First-principles data

compound  symmetry  theory  energy of formation [eV per atom]
Mn$_{3}$FeOs$_{4}$  Im-3m  r²SCAN  0.00
K$_{2}$Nb$_{5}$O$_{9}$  P4/mmm  r²SCAN  -2.56
KLiGe$_{2}$O$_{5}$  P2$_{1}$/c  HSE  -1.88
EuSi$_{62}$S  R3m  r²SCAN  0.03